Simulation summary

With vdW-DF2, we obtain for orthorhombic Co2Ni2AsP (Imma) (remark: doubtful: the cell and its end members may not have kept one structure) an alloy formation enthalpy from the P4/nmm parent compounds CoNiP and CoNiAs of 11.89 meV/atom.